Simulation summary

one Bi atom on suspended single-layer h-BN with a 21.8° tilt GB made of 5-7 rings, B-B bonded / RPBE on r²SCAN+rVV10 geometries (remark: not checked against measurements; assumes that the spin changes freely) / crossing barrier from the upper face to the lower face, with the landed adatom as initial state 7.13 eV / through-sheet diffusion barrier from below, starting at the landing site 7.13 eV
a-SiO2 with OH coverage of 4.1 nm⁻², Si atom (in C3H8ClOSi; bonded to O, C and Cl, and to O of the surface) of the adsorbed product of the step O-Si(nPr)Cl2* + H2O → O-Si(nPr)Cl(OH)* + HCl (earlier: Si(nPr)Cl3 binds at O-H and loses Cl as HCl), adsorbed at an areal density of 0.69/nm² / PBEsol ΔSCF on r²SCAN+rVV10 geometries (remark: its lab check passed, but had no case like this; one small patch, and a learned potential made the glass; the surface is metastable, as it has a lower form; the product may have lower forms) / silicon 2p3/2 ionisation energy referred to the adsorbate-free surface's vacuum level after calibration against a single measured line 107.89 eV / ΔBE(Si 2p3/2) vs. the substrate peak -0.69 eV
the aqueous cleavage of the Al-N bond of Al(OH)2(H2O)-NHAl(OH)2(H2O) (a cluster model of AlN) by two HF, 3 further explicit waters, etchant at 1 mol/L, its parts already together, a path on which the metal first binds the new group / ωB97M-V/C-PCM//B3LYP-D4 (remark: this method missed its lab check; includes the metal's uptake of water; the metal may hold too few waters; forms with a further bridge, which can be much lower, were left out) / free energy of the pre-reaction complex with respect to the isolated reactants at 25 °C -12.5 kJ mol⁻¹ / ΔG‡(TS1) vs. separated reactants (Al–F formation + H transfer, 25 °C) 11.8 kJ mol⁻¹ / Gibbs free energy of the first intermediate (bond intact, new non-water ligand on the metal) relative to the separated reactants at 25 °C -52.3 kJ mol⁻¹ / free energy of the second transition state (formation of the Al–F bond) relative to the isolated reactants at 25 °C -34.9 kJ mol⁻¹ / Gibbs free energy of the second intermediate (bond intact, new non-water ligand on the metal) relative to the separated reactants at 25 °C -107.2 kJ mol⁻¹ / free energy of the product complex with respect to the isolated reactants at 25 °C -139.5 kJ mol⁻¹
non-crystalline InGaZnO4 formed by cooling at 3 kelvin per picosecond, O atom (bonded to 2 In and 2 Zn at 1.85 to 2.41 Å), melt-quench model no. 5, without defects / r²SCAN with semicore states (remark: such values missed their lab check; a learned potential made the glass) / C_Q(¹⁷O) 2.53 MHz
gas-phase reaction Ru(dmpd)2 + H2 → Ru(dmpd)H + Hdmpd, dmpd: 2,4-dimethylpentadienyl / CCSD(T)//PBE0-D3(BJ) (remark: not checked against measurements) / ΔH_rxn at 298 K 246.2 kJ mol⁻¹
hydrogen-terminated silicon (110) with one hydrogen atom on every surface atom, band of the rock of CH3 bonded to Si (the highest in wavenumber of 3 such; 3 modes per cell) at the reacting site after the step Si-H* + SiMe3(NMe2) → Si-SiMe3* + HNMe2, simulation cell of 1.3 nm² / r²SCAN+rVV10 (remark: not checked against measurements; this method's intensities are noisy on Si and Ge, and weak ones by twofold or more; the product may have lower forms) / absolute IR intensity A per cell (E-field perpendicular to the surface) 93 km/mol
Ru(EtCp)2 adsorbed on Ge(100)-(2×1), with one Cl on each dimer atom, coverage 0.78 per nm², intact / RPBE-D3//r²SCAN+rVV10 (remark: not checked against measurements; the gap nearly closes, so it's sensitive to the cell and method) / Ead (negative values indicate attraction to the surface) -0.65 eV
HCl* → Cl* + H* on the Si-terminated (011) facet of RhSi (MnP structure type, axes b < a < c) / harmonic transition-state theory on optB88-vdW//rev-vdW-DF2 (remark: the same calculation in rev-vdW-DF2 missed its lab check on barriers) / log₁₀ of the forward rate constant kf (s⁻¹) at 200 °C 11.2 / log₁₀ of the forward rate constant kf (s⁻¹) at 300 °C 11.3 / log₁₀ of the forward rate constant kf (s⁻¹) at 400 °C 11.4 / 300 °C reverse rate constant per site at unit coverages, log10(k/s⁻¹) 0.6 / log10 of the reactive sticking probability at 300 °C -0.2